{"compound": "hydrogenated amorphous silicon nitride (SiN:H) with 20% H (modelled as Si44N62H26)", "system": "reaction Si-N + H2S → Si-SH + H-N of one molecule with one Si-N bond, at one 1.79 Å bond picked for a low transition state, with the attacked Si bonded to 1 H and 3 N, and the leaving N to 1 H and 2 Si at angles of 119° and 126° to the bond", "method": "r2SCAN on r2SCAN+rVV10 geometries", "remark": "barely checked against measurements; the glass is a bond-switching model; probably about 0.2 eV too low, to judge by coupled cluster on molecules", "activation barrier (from the molecule's lowest state beside the bond) [eV]": 0.41}
{"compound": "hexagonal La2O3(0001) surface with a hydroxyl density of 10.0 OH/nm²", "system": "reaction aniline → NHPh* + H* (by N-H scission), 1.20 nm² supercell, gas pressure 10 Pa", "method": "transition-state theory on rev-vdW-DF2//r2SCAN+rVV10", "remark": "this method missed its lab check on sticking probabilities; includes a rearrangement of the surface; the product can fall back, so it assumes a further step that takes 1 s; the product is barely a minimum; the slab has a lower form; the surface has many forms, and lower ones may exist; with estimated vibrations", "log10 of the net rate per site in s⁻¹, ignoring competing reactions (150 °C)": -7.0, "log10 of the net rate per site in s⁻¹, ignoring competing reactions (250 °C)": -8.4, "log10 of the net rate per site in s⁻¹, ignoring competing reactions (350 °C)": -9.3, "log10 of the net rate per site in s⁻¹, ignoring competing reactions (450 °C)": -10.0}
{"compound": "ScRe2", "space_group": "P63/mmc", "system": "r2SCAN structure", "method": "r2SCAN", "ballistic conductance per area (across the (0001) plane) [×10¹⁵ S/m²]": 0.660, "ballistic conductance per area (across the (10-10) plane) [×10¹⁵ S/m²]": 0.525, "ballistic conductance per area (across the (11-20) plane) [×10¹⁵ S/m²]": 0.536, "ballistic conductance per area (across the (10-11) plane) [×10¹⁵ S/m²]": 0.595}
{"compound": "pristine iridium (111) substrate", "system": "W atom (in Cl3OW; bonded to O and 3 Cl, and to 2 Ir of the surface) of reacted WOCl4 (split into Cl3OW (on Ir) and Cl (on Ir)), coverage 0.98 × 10¹⁴ cm⁻²", "method": "RPBE ΔSCF on r2SCAN+rVV10 geometries", "remark": "its lab check passed, but had no case like this; its calibration, in a metal, may not carry over; other products may be lower; less sure for a transition metal in a compound", "core-level W 4f7/2 binding energy (from the Fermi level, calibrated to one measured line) [eV]": 32.86}
{"compound": "individual Rh atom on an uncovered GaN(10-10) substrate", "system": "adsorption only, no surface reaction", "method": "rev-vdW-DF2", "remark": "the same calculation in r2SCAN+rVV10 missed its lab check", "binding energy against the free atom (positive if bound) [eV]": 3.42}
{"compound": "the aqueous cleavage of the B-O bond of B(OH)2-OB(OH)2 (a cluster model of B2O3) by H3PO4", "system": "3 further explicit waters, etchant at 1 mol/L, associative path", "method": "r2SCAN-D4/SMD//B3LYP-D4", "remark": "this method missed its lab check", "Gibbs energy of the reactant complex relative to the separated reactants (25 °C) [kJ/mol]": 18.0, "Gibbs energy of the first transition state relative to the separated reactants (B-O forms, 25 °C) [kJ/mol]": 36.5, "Gibbs energy of the first intermediate relative to the separated reactants (adduct, 25 °C) [kJ/mol]": 29.3, "Gibbs energy of the second intermediate relative to the separated reactants (adduct, 25 °C) [kJ/mol]": 37.1, "Gibbs energy of the third transition state relative to the separated reactants (B-O breaks, 25 °C) [kJ/mol]": 39.4, "Gibbs energy of the product complex relative to the separated reactants (25 °C) [kJ/mol]": 9.3}
{"compound": "wurtzite-structure Al0.75Sc0.25N with 4.17% of its cation sites occupied by In", "system": "0 GPa, one Al34Sc12In2N48 quasirandom supercell, lowest of the unconstrained ferroelectric switching paths found, 48 formula units", "method": "r2SCAN+rVV10", "remark": "not checked against measurements", "switching barrier [meV per formula unit]": 76.2}
{"compound": "the aqueous cleavage of the Ge-F bond of [GeF4-F]⁻ by water", "system": "3 further explicit waters, in pure water, associative path", "method": "LC-ωPBE-D3(BJ)/SMD//B3LYP-D4", "remark": "this method missed its lab check; the change with temperature is unreliable", "log10 of the Eyring rate per bond in s⁻¹ (80 °C, in pure water)": 4.0, "log10 of the Eyring rate per bond in s⁻¹ (160 °C, in pure water)": 5.5}
{"compound": "wurtzite Ga0.75Sc0.25N with B on 12.5% of the cation sites", "system": "stress-free, one quasi-random Ga30Sc12B6N48 cell", "method": "LDA", "remark": "the same calculation in r2SCAN+rVV10 missed its lab check", "optical permittivity perpendicular to c": 6.25, "optical permittivity along c": 6.38}
{"compound": "germanium (Ge)", "system": "(F_i–H_i) defect complex, at the measured lattice, charge 0, atom: Ge with 4 Ge at 2.43 to 2.45 Å, 4.9 Å from the defect", "method": "PBEsol ΔSCF on r2SCAN geometries", "remark": "such values missed their lab check; one k-point can split like atoms by about 0.3 eV", "core-level Ge 2p binding-energy shift (relative to the perfect crystal) [eV]": -0.10}
{"compound": "SiCl(CH3)2(a) → SiClCH3(a) + CH3(a) on the copper (111) surface", "method": "rev-vdW-DF2", "remark": "not checked against measurements", "reaction energy (each species adsorbed separately) [eV]": 0.87}
{"compound": "gaseous GeCl3(OSiMe3)", "system": "name: trichloro(trimethylsiloxy)germane", "method": "ωB97X-D3(BJ)", "largest Cl-Ge-O angle [degrees]": 111}
{"compound": "Cl-for-O substitution in the Mo(110)/a-Al2O3/Mo(110) stack (excess O: 6.2 nm⁻²)", "system": "in a-Al2O3, 8.7 Å from the outermost atomic plane of the electrode at interface 1, coordinated by 3 Al, 8.9×10¹³ cm⁻²", "method": "HSE06", "remark": "one site in one model; includes a wider rearrangement of the stack; a lone defect's would differ; not checked against measurements", "formation energy at the electrode's Fermi level (against Cl2 molecules and O2 molecules) [eV]": 4.21}
{"compound": "W(CH3)3* → W(CH3)2* + CH3* on Si-terminated tetragonal WSi2(112)", "method": "RPBE//rev-vdW-DF2", "remark": "this method puts whole depositions too far uphill", "reaction energy (each species adsorbed separately) [eV]": -2.08}
{"compound": "AuTe2Cl", "space_group": "No. 63", "system": "r2SCAN-optimized geometry with lattice parameters a < c < b", "method": "LAK + Boltzmann transport with a constant mean free path", "remark": "the same calculation in r2SCAN missed its lab check; without dispersion, so weakly bound layers or chains may lie too far apart; its Fermi surface is small, so slight doping could change this greatly; a component's sign depends on the scattering that is assumed; so anisotropic that a polycrystal's value can lie far from the mean; numerically unsure, as it hardly conducts in one direction", "ordinary weak-field Hall coefficient at 295 K (negative if electron-like) (field along a) [×10⁻¹⁰ m³/C]": -797, "ordinary weak-field Hall coefficient at 295 K (negative if electron-like) (field along b) [×10⁻¹⁰ m³/C]": 101, "ordinary weak-field Hall coefficient at 295 K (negative if electron-like) (field along c) [×10⁻¹⁰ m³/C]": 71.4, "ordinary weak-field Hall coefficient at 295 K (negative if electron-like) (averaged over directions) [×10⁻¹⁰ m³/C]": -208}
{"compound": "reactant complex of the gas-phase oxidative addition Ir(MeCp) + NH3 → IrH(MeCp)(NH2)", "system": "on the triplet surface", "method": "r2SCAN-D4//ωB97X-D3(BJ)", "remark": "not checked against measurements; strong spin-orbit coupling is left out", "enthalpy at 298 K relative to the separated reactants [kJ/mol]": -155.8}